Computed values

amorphous InGaZnO4, O atom (neighbours Ga at 1.90 Å (which has 4 O), Ga at 1.90 Å (4 O), Zn at 2.09 Å (4 O), Zn at 2.20 Å (5 O); 2.72 Å from the defect) at an O vacancy (charge +2; the missing O was bonded to 1 Ga and 3 Zn; nearest metals Zn at 2.1 Å, Zn at 2.6 Å, Zn at 2.7 Å, Ga at 2.9 Å and In at 3.5 Å), 1 eV broadening, energies calibrated against the measured ZnO peak by LAK with a full core hole on r2SCAN geometries (remark: such values missed their lab check; a learned potential made the glass) -> oxygen K-edge photoabsorption onset (defined by σ reaching 0.25 Mb) 531.68 eV, O K-edge XAS centroid (528–548 eV) 538.87 eV, photon energy of the 1st of 4 absorption maxima at the oxygen K edge 535.3 eV, photon energy of O K-edge absorption peak 2 of 4 538.4 eV, O K-edge absorption peak energy (3rd of 4 peaks) 540.8 eV, photon energy of the 4th of 4 absorption maxima at the oxygen K edge 543.0 eV
amorphous Ga2O3, O atom (neighbours Ga at 1.91 Å (which has 4 O), Ga at 1.91 Å (4 O), Ga at 1.99 Å (5 O), Ga at 2.23 Å (5 O)), defect-free, quenched sample 3, 1 eV broadening, energy scale calibrated to ZnO's measured peak by r2SCAN with a full core hole (remark: such values missed their lab check; a learned potential made the glass) -> oxygen K-edge photoabsorption onset (defined by σ reaching 0.25 Mb) 533.25 eV, O K-edge XAS centroid (528–548 eV) 538.98 eV, photon energy of the 1st of 3 absorption maxima at the oxygen K edge 534.6 eV, photon energy of O K-edge absorption peak 2 of 3 538.0 eV, O K-edge absorption peak energy (3rd of 3 peaks) 543.8 eV
amorphous In-Ga-Zn oxide (In:Ga:Zn = 10:1:1), O atom (neighbours In at 2.16 Å (which has 5 O), In at 2.18 Å (5 O), In at 2.29 Å (6 O), In at 2.32 Å (7 O)), defect-free, quenched sample 2, 1 eV broadening, energy scale calibrated to ZnO's measured peak by LAK with a full core hole on r2SCAN geometries (remark: such values missed their lab check; a learned potential made the glass) -> oxygen K-edge photoabsorption onset (defined by σ reaching 0.25 Mb) 531.66 eV, O K-edge XAS centroid (528–548 eV) 537.77 eV, photon energy of the 1st of 2 absorption maxima at the oxygen K edge 533.5 eV, photon energy of O K-edge absorption peak 2 of 2 537.0 eV
amorphous ternary oxide containing indium and gallium in a mole ratio of 1 to 1, O atom (neighbours Ga at 1.91 Å (which has 5 O), In at 2.09 Å (4 O), In at 2.13 Å (5 O); 3.06 Å from the defect) at an O vacancy (charge 0; the missing O was bonded to 2 In and 1 Ga; nearest metals In at 1.8 Å, In at 2.3 Å, Ga at 3.0 Å, Ga at 3.1 Å and Ga at 3.3 Å), 1 eV broadening, energies calibrated against the measured ZnO peak by LAK with a full core hole on r2SCAN geometries (remark: such values missed their lab check; a learned potential made the glass) -> oxygen K-edge photoabsorption onset (defined by σ reaching 0.25 Mb) 531.08 eV, O K-edge XAS centroid (528–548 eV) 538.58 eV, photon energy of the 1st of 4 absorption maxima at the oxygen K edge 532.0 eV, photon energy of O K-edge absorption peak 2 of 4 534.7 eV, O K-edge absorption peak energy (3rd of 4 peaks) 537.0 eV, photon energy of the 4th of 4 absorption maxima at the oxygen K edge 540.1 eV